formula; space group; functional; D(EF) [per eV per atom]
cubic Cu4Ni4Sr3; I-43m; r2SCAN meta-GGA; 0.16